DFT results

gaseous TaH4⁺ (singlet, cation of: tantalum tetrahydride) was studied in ωB97X-D3(BJ), where its Hirshfeld charge of the tantalum atom equals 1.16 e and its Hirshfeld partial charge on each hydrogen atom equals -0.04 e.
Within ωB97X-D3(BJ), gaseous TaCl3(NMe2)⁻ (singlet, anion of: trichloro(dimethylamido)tantalum) (remark: a ground state's spin is unsure) is found to have a Hirshfeld charge of the tantalum atom of 0.22 e, a Hirshfeld partial charge on each chlorine atom of -0.33 e and a net charge on the dimethylamino ligand from Hirshfeld population analysis of -0.23 e.
gaseous TaEtCl2⁻ (doublet, anion of: dichloro(ethyl)tantalum) was studied in ωB97X-D3(BJ) (remark: a ground state's spin is unsure), where its Hirshfeld charge of the tantalum atom equals -0.01 e, its Hirshfeld partial charge on the ethyl (Et) ligand equals -0.35 e, its min. signed Hirshfeld charge on one Cl atom equals -0.33 e, its most positive Hirshfeld charge on a single Cl atom equals -0.32 e, its Hirshfeld atomic spin population of tantalum equals 0.90 and its Hirshfeld-integrated spin density on the ethyl moiety equals 0.05.
Within ωB97X-D3(BJ), gaseous TaEtCl⁻ (triplet, anion of: chloro(ethyl)tantalum) (remark: a ground state's spin is unsure) is found to have a Hirshfeld charge of the tantalum atom of -0.25 e, a Hirshfeld partial charge on the ethyl (Et) ligand of -0.38 e, a Hirshfeld charge of the chlorine atom of -0.36 e, a Hirshfeld atomic spin population of tantalum of 1.95, a Hirshfeld-integrated spin density on the ethyl moiety of 0.03 and a Hirshfeld atomic spin population of chlorine of 0.02.
gaseous Ta(NtBu)Br2⁻ (singlet, anion of: dibromo(tert-butylimido)tantalum) was studied in ωB97X-D3(BJ) (remark: a ground state's spin is unsure), where its Hirshfeld charge of the tantalum atom equals 0.09 e, its total Hirshfeld charge of the NC(CH₃)₃ imido fragment equals -0.45 e and its Hirshfeld partial charge on each bromine atom equals -0.32 e.